Computed values

Mo3 S4 Se4 W1 (No. 156); r²SCAN + spin-orbit coupling; valence-band spin splitting Δv: 0.00 meV; magnitude of the conduction-band spin splitting: 3 meV
Ca2 Rh1 Sr1 (No. 62); r2SCAN meta-GGA; modulus of rigidity: 12.8 GPa; modulus of elasticity: 33.4 GPa; Poisson's ratio ν: 0.31; density: 3.56 g/cc; bulk modulus of elasticity: 27.0 GPa; universal anisotropy factor AU: 1.2
Au1 F6 Rb1 (No. 148); r2SCAN meta-GGA; modulus of rigidity: 9.4 GPa; modulus of elasticity: 24.0 GPa; Poisson's ratio ν: 0.28; density: 5.19 g/cc; bulk modulus of elasticity: 18.2 GPa; universal anisotropy factor AU: 1.4
Cl4 O2 Os1 Rb2 (No. 139); r²SCAN+rVV10; E_coh with spin-orbit coupling: 3.85 eV per atom
Ge4 La2 Sc3 (No. 14); r2SCAN meta-GGA; main component Vzz of the EFG tensor at La: 6.04 ×10²¹ V/m²; η of the EFG at La: 0.30; magnitude of e²qQ/h at the La site: 30.1 MHz; highest nuclear quadrupole resonance frequency of lanthanum: 6.39 MHz
As1 S4 Y1 (No. 2); r²SCAN+rVV10 shifted to the HSE06 gap; refractive index n (λ → ∞): 2.38; clamped-ion dielectric permittivity ε(∞): 5.64; refractive index at 589 nm: 2.52; long-wavelength Δn: 0.199; refractive-index anisotropy at 589 nm: 0.231; E_onset (direct absorption, α = 1/μm): 2.74 eV
Gd4Cr4O11 (P1); HSE06 hybrid DFT; calculated bandgap: 2.61 eV
As3 Mn3 O12 Sr1 (No. 74); HSE06 hybrid DFT; calculated smallest valence-to-conduction band separation at the same k-point: 1.69 eV